DFT results

Cs2KRhCl6 [Fm-3m], Ba-on-K substitution (Ba_{K}), 1 in 4 / HSE06 / computed largest energy gap near the Fermi level: 2.433 eV / total magnetic moment per cell: 1 μ_B / highest spin moment of any atom: 0.276 μ_B
MgZn2O3(010) slab [Cc], 14.5 Å film / r2SCAN / conduction band minimum below the vacuum level: 3.6 eV
MgZrAg(101) slab [P4/nmm], 12.6 Å film / r2SCAN / γ_surf: 1.5 J/m²
FeAsTe [P21/c], (100) surface, 11.2 Å film / PBEsol / γ_surf: 1.0 J/m²
BeCu(110) slab [Pm-3m], 20.7 Å film / HSE06 / computed energy band gap: 0.0 eV
WTi3O8 [C2/m] / r2SCAN / unit-cell edge length a: 9.316 angstrom / lattice parameter b: 5.919 angstrom / cell length c: 4.654 angstrom
HfPtZn [P-62m] / r2SCAN / N(E) within ~0.4 eV of E_F: 0.553 states/eV per atom
Cs2SrMnBr6 [P-3m1], neutral Mn interstitial (Mn_{i}), 30-atom cell, from the pure elements / r2SCAN+rVV10 (remark: doubtful: it includes the strain energy of another functional's geometry) / formation energy E_f: 2.6 eV
Ti2ZnN MAX phase, Mo-on-Ti substitution (Mo_{Ti}), 1 in 16 / BEEF-vdW (remark: doubtful: it includes the strain energy of another functional's geometry) / energy of substitution: 1.6 eV
Cr2NbMoN4 [P3m1] / HSE06 (remark: doubtful: a missing or small moment may come from starting with too little spin, or none) / N(E) within ~0.4 eV of E_F: 0.367 states/eV per atom
In2BiTe(001) slab [Cmcm], 9.2 Å film / PBEsol / N(E) within ~0.2 eV of E_F: 0.347 states/eV per atom
Sc2Ni5Cu5 [Pmmm], neutral Sc interstitial (Sc_{i}), 24-atom cell / r2SCAN+rVV10 / N(E) within ~0.4 eV of E_F: 0.650 states/eV per atom
Ca4MgSe5 [R-3m], neutral vacant Se site (Va_{Se}) (site 3 of 3), 40-atom cell, from the pure elements / optB88-vdW (remark: doubtful: it includes the strain energy of another functional's geometry) / formation energy E_f: 4.6 eV
Mg2B [C2/m] / r2SCAN / formation energy: -0.1 eV/atom
SrMgZnGa2 [I-4m2] / PET-OMAD-S (machine-learned potential) / elastic constant C44: 37.27 GPa / isotropic Poisson ratio (VRH): 0.248
HfTe [P-6m2], neutral Te interstitial (Te_{i}), 36-atom cell / r2SCAN / largest host-atom relaxation distance: 0.451 angstrom